Simulation summary

Crystal, System, Functional, Remark, E_ads of the molecule (negative = bound) [eV]
methylated amorphous SiO₂ with 2.8 Si-CH₃/nm² and 1.4 OH/nm² (model of SiOCH), "H2 adsorbed on a full inhibitor layer of (diethylamino)trimethylsilane (bound by SiMe3(NEt2) + H* → SiC3H9* + C4H11N; 0.7 per nm²), supercell area of 1.45 nm²", ωB97M-V//r2SCAN+rVV10, r2SCAN+rVV10 missed its lab check on layers' densities and losses; one patch of a glass that a learned potential made; the slab may have a lower form, -0.09
amorphous Si3N4 with 4.3 NH2 and 4.3 NH per nm², "tetrakis(dimethylamido)hafnium adsorbed on a full inhibitor layer of hexafluoroacetylacetone (enol) (bound by Hhfac + NH2* → C5HO2F6* + NH3; 1.7 per nm²), 1.16 nm² cell", r2SCAN+rVV10, not checked against measurements; one patch of a glass that a learned potential made; the slab has a lower form, -0.76